DFT results

Compound; Symmetry; Case; Functional; Remark; Result
HfZrO4; Pc; antimony substitutional on hafnium (SbHf), μ_tot(q = -4) = 1 μB, μ_tot(q = -5) = 0 μB; HSE06; "one charge is never the lowest (negative U); the same atoms are lower as another defect; an unsure charge correction; the host also self-traps holes; such values missed their lab check"; photoluminescence linewidth at 0 K for recombination of a valence-band hole with the defect in charge state -5 0.43 eV
hexagonal La2O3; P-3m1; N on O's site next to Si on La's site, charge +1, spin 1/2, on the O site with 6 La at a mean 2.73 Å, about Cs symmetry, nucleus: O with 4 La at 2.33 to 2.41 Å, 3.0 Å from the atom with the most spin, mean of 2 alike; r2SCAN on HSE06 geometries; "this charge is never the stable one; in a test radical the isotropic part was over 25% off the all-electron value"; "¹⁷O isotropic hyperfine coupling constant -0.30 MHz; electron–nuclear dipolar coupling constant T for ¹⁷O (A∥ = A_iso + 2T) -0.93 MHz"